First-principles data

gas-phase reaction V(NMe2)4 → V(NMe2)3 + NMe2 by a collision-limit estimate on ωB97M(2)//PBE0-D3(BJ) (remark: not checked against measurements) => log10 of an upper bound on the high-pressure rate constant in s⁻¹ (200 °C) -14.1, log10 of an upper bound on the high-pressure rate constant in s⁻¹ (300 °C) -8.0, log10 of an upper bound on the high-pressure rate constant in s⁻¹ (400 °C) -3.8
monolayer of GeS isostructural with SnS, uniform polarization reversal at fixed lattice, at the transition state by r2SCAN+rVV10 (remark: not checked against measurements) => shortest Ge-S distance (Ge with 5 neighbors) 2.33 Å, longest Ge-S distance (Ge with 5 neighbors) 3.38 Å
gas-phase dissociative electron attachment e⁻ + PMe2Ph → PMePh + CH3⁻ by r2SCAN-D4//ωB97X-D3(BJ) (remark: not checked against measurements) => thermochemical threshold energy at 0 K 2.77 eV
gaseous ZnClI, name: chloroiodozinc by ωB97X-D3(BJ) => harmonic wavenumber (mode 1 of 4 in ascending order) 88 cm-1, harmonic wavenumber (mode 2 of 4 in ascending order) 88 cm-1, harmonic wavenumber (mode 3 of 4 in ascending order) 236 cm-1, harmonic wavenumber (mode 4 of 4 in ascending order) 467 cm-1